Calculated properties

Compound; Symmetry; Theory; Formation energy [eV/atom]
HoHfB4; P6/mmm; DFT (r2SCAN); -0.90
BiLi3S3; No. 162; DFT (r2SCAN); -1.08
Pb3HgHo2; No. 38; DFT (r2SCAN); -0.46
Pd7Sb; No. 225; DFT (r2SCAN); -0.23
Zn3SeS2; No. 43; r2SCAN+rVV10; -0.92
SiSe; P21/c; r2SCAN+rVV10; -0.33
Pb3GeO8; No. 71; DFT (r2SCAN); -1.10
Ca2CuAs2O8; No. 12; r2SCAN+U; -2.10
Mo2TaB2; No. 127; DFT (r2SCAN); -0.50
Bi5Rh3Ca2; No. 36; r2SCAN+rVV10; -0.46
Zn4TeSe3; P-43m; r2SCAN+rVV10; -0.73
ordered Mg0.5Hg0.5Se; No. 31; DFT (r2SCAN); -0.85
tetraarsenic triselenide; No. 62; DFT (r2SCAN); -0.10
TaFeBa4O8; No. 65; r2SCAN+U; -2.99
Ag3In2; P-3m1; DFT (r2SCAN); 0.05
Zr2O9As2; No. 12; DFT (r2SCAN); -2.46